First-principles data

We ran PET-OMAD-S (machine-learned potential) on ZrGeSi4N8 [Pm] (remark: doubtful: the cell and its end members may not have kept one structure) and found that its excess enthalpy over a mechanical mixture of P21/m GeSi<sub>2</sub>N<sub>4</sub> and P21/m ZrSi<sub>2</sub>N<sub>4</sub> is 40.63 meV atom⁻¹.